DFT results

Task: estimate the MACE-MPA-0 (machine-learned potential) result for the neutral V$_\text{N}$ defect in TiTaN$_{2}$ [No. 164] (supercell size: 36 atoms, reference: pure elements).
Answer: energy of formation 2.97 eV

Q: What does WC give for the (010) face of TaNb$_{2}$C$_{3}$ [No. 71] (4.4 Å slab)?
A: The work function φ is 3.33 eV.

Q: What does r²SCAN give for Al$_{6}$SbAs$_{4}$P [No. 8]?
A: The polycrystalline shear modulus in the Voigt-Reuss-Hill approximation is 42.39 GPa, the modulus of elasticity (Hill average) is 106.7 GPa, the max. Γ phonon freq. (computed cell) is 404.0 cm-1, the polycrystalline Poisson's ratio ν (Hill average) is 0.259, the H$_{V}$ (empirical estimate) is 6.401 GPa and the longitudinal wave speed c$_{L}$ in a polycrystal is 5.996 km s⁻¹.

Q: What does r2SCAN+D3(BJ)-ATM give for a neutral Mo vacancy defect (site 2 of 3) in Mo3ReS8 [Pmm2, orthorhombic] (24 atoms/cell)?
A: The near-Fermi-level density of states (DOS, window half-width ≈ 0.4 eV) is 0.346 states/eV per atom.